Computed values

When NbIr2Cu(100) (I4/mmm, no. 139) (5.9 Å slab) is calculated with r2SCAN meta-GGA, the density of states N(E) averaged over approximately EF ± 0.2 eV is 0.918 states/eV per atom.
We ran HSEsol+SOC on V2Ir3Al(110) (P4/mmm, no. 123) (7.9 Å slab) and found that its density of states N(E) averaged over approximately EF ± 0.2 eV is 0.633 states/eV per atom.
We ran r²SCAN+SOC on HfCuSiAs(100) (P4/nmm, no. 129) (7.2 Å slab) and found that its density of states N(E) averaged over approximately EF ± 0.2 eV is 0.406 states/eV per atom.
We ran HSE06 hybrid DFT on a (100) slab of Sc2ZrIn (t_film ≈ 13 Å, surface ∥ parent {110}_tet, Ti replacing the outermost Sc) and found that its density of states N(E) averaged over approximately EF ± 0.2 eV is 0.863 states/eV per atom.